r2SCAN's bands fitted to HSE06's (with spin-orbit coupling) gives CdAs2Cl2 in R-3m (temperature: 900, bands: hse06, carriers: electrons, doping: 19) a HSE06+SOC band gap of the bands used of 1.80 eV.